Calculated properties

At the HSE06 at r²SCAN's lattice level, the (Va_Si + H_i) complex in zincblende Si0.5Ge0.5 (C_3v configuration, -1 charge state, in the ordered alloy) (remark: the ground state's spin is unsure; another spin is lower in r2SCAN) shows a H–Ge bond length at the defect (64-site supercell, single k-point) of 1.539 Å.